PBEsol gives the (11-20) surface plane of trigonal Ga4NP2As in P3m1, No. 156 (9.3 Å slab) (remark: doubtful: the cells may differ in a second way, such as a distortion that only some of them made, so their differences needn't come from the stated change) a conduction band minimum below the vacuum level of 4.00 eV. PBEsol gives the (11-20) surface plane of rhombohedral Mg2LaZn2Sn2 in R-3m, No. 166 (11.7 Å slab) (remark: doubtful) an electronic density of states near the Fermi level (within about 0.2 eV) of 0.406 states/eV per atom. PBEsol predicts that monoclinic Sn8Si7C in Cm, No. 8 has a lattice parameter along the a axis of 7.192 Å, a lattice parameter b of 4.152 Å and a lattice constant c of 27.47 Å. r²SCAN gives the (100) surface plane of tetragonal Hf5RhSb2 in I4/mcm, No. 140 (10.9 Å slab) a surface energy γ of 1.33 J m⁻². SCAN gives rhombohedral Li12Ta3BiO16 in R3m, No. 160 a computed band gap Eg of 3.19 eV. SevenNet-0 (machine-learned potential) predicts that the neutral Va_Cd defect (site 2 of 3) in rhombohedral Cd3Zn4O7 in R3m, No. 160 (42-atom host supercell, chemical potentials taken from the elemental phases) has an E_f of 4.50 eV. r²SCAN+SOC gives tetragonal La2SbTe3 in P4/nmm, No. 129 an electronic density of states near the Fermi level (within about 0.4 eV) of 0.179 states/eV per atom. r²SCAN predicts that tetragonal Ba8SrCa3N4Bi4 in I4/mmm, No. 139 has a mean atomic volume of 31.2 Å3/atom. r²SCAN predicts that Ta2Sn4Pt2PSe15 in Pm (middle pair) (remark: doubtful: it includes the strain energy of another functional's geometry) has an E(pair) − E(isolated defects) of -0.270 eV. r²SCAN+rVV10 gives cubic ScHfRuCo in F-43m, No. 216 (remark: doubtful: the cells may be in different spin or electronic states, so their differences needn't come from the stated change) an electronic density of states near the Fermi level (within about 0.4 eV) of 0.408 states/eV per atom. N12 predicts that the As_N defect in rhombohedral Ga4Al2N3P3 in R3, No. 146 (1 of 6 replaced) has an energy of substitution of -0.18 eV. PBEsol predicts that the (001) surface plane of monoclinic Tl2TiCl2Br4 in C2/m, No. 12 (11.7 Å slab) has a surface energy γ of 0.06 J m⁻². MS-PBEl predicts that cubic NiZnAs in F-43m, No. 216 has an electronic density of states near the Fermi level (within about 0.4 eV) of 0.410 states/eV per atom. HSE12 gives the (001) surface plane of tetragonal K2TlVSe4 in I-42m, No. 121 (7.6 Å slab) an ionization potential of 6.16 eV. PBEsol gives the neutral Mg_i defect in hexagonal Mg3RuRh2Sn3 in P-62m, No. 189 (27-atom host supercell, chemical potentials taken from the elemental phases) an E_f of 1.53 eV. r²SCAN+rVV10 gives the Cr_Al defect in zinc aluminate spinel in Fd-3m, No. 227 (1 of 8 replaced) a total spin moment per cell of 3 μB and a largest on-site spin moment of 2.570 μB. PBEsol predicts that a substitutional vanadium impurity at the niobium site in orthorhombic TaNb2W4Mo in Pmmm, No. 47 (1 of 8 replaced) has an electronic density of states near the Fermi level (within about 0.4 eV) of 0.533 states/eV per atom. r²SCAN gives a neutral Cr-on-Mg antisite in Mg2CrMn3S8 in R-3m (28-atom cell, from the pure elements) (remark: doubtful: it includes the strain energy of another functional's geometry) an E_f of 0.78 eV. SCAN+rVV10 predicts that the (100) surface of ZrSi2 in Cmcm (9.2 Å film) has an electronic density of states near the Fermi level (within about 0.2 eV) of 0.507 states/eV per atom. MS0 gives the (100) surface plane of tetragonal SrHfPt in P4/nmm, No. 129 (4.7 Å slab) an electronic density of states near the Fermi level (within about 0.2 eV) of 0.815 states/eV per atom. PBEsol predicts that BaCuSn in C2/m has a formation energy per atom of -0.42 eV atom⁻¹. r²SCAN predicts that the (100) surface plane of tetragonal MoIr2Co in I4/mmm, No. 139 (7.6 Å slab) has a workfunction of 4.99 eV. SOGGA gives the (100) surface plane of tetragonal K2MgSnTe4 in I-42m, No. 121 (4.3 Å slab) an ionization potential of 5.45 eV. PET-OMat-S (machine-learned potential) gives monoclinic Ba4Zn2BiSb3 in Cm, No. 8 a formation energy per atom of -0.79 eV atom⁻¹. HSE12s gives the (11-20) surface plane of rhombohedral Ga2Al3As2Sb3 in R3m, No. 160 (6.3 Å slab) a conduction band minimum below the vacuum level of 4.75 eV. rev-vdW-DF2 gives tetragonal Fe2SSe in P4mm, No. 99 a computed band gap Eg of 0.00 eV. SCAN+rVV10 predicts that the (101) surface of Ti4Mo in I4/m (8.7 Å film) has an electronic density of states near the Fermi level (within about 0.2 eV) of 1.276 states/eV per atom. HSE06 gives the (110) surface plane of tetragonal Zr2N in I4_1/amd, No. 141 (7.9 Å slab) an electronic density of states near the Fermi level (within about 0.2 eV) of 0.558 states/eV per atom. r²SCAN+D3(BJ) gives the (100) surface plane of tetragonal BaMgBiH in P4/nmm, No. 129 (9.4 Å slab) a conduction band minimum below the vacuum level of 2.07 eV. PBEsol predicts that the (110) surface plane of tetragonal RhPt4 in I4/m, No. 87 (4.4 Å slab) has a surface energy γ of 2.51 J m⁻². HSE06 gives monoclinic TaNb4Se2S2 in C2/m, No. 12 an electronic density of states near the Fermi level (within about 0.4 eV) of 0.392 states/eV per atom. PBEsol predicts that the (110) surface plane of tetragonal Ti4RhCo in P4/mmm, No. 123 (8.5 Å slab) has an electronic density of states near the Fermi level (within about 0.2 eV) of 1.218 states/eV per atom and a largest on-site spin moment of 0.000 μB.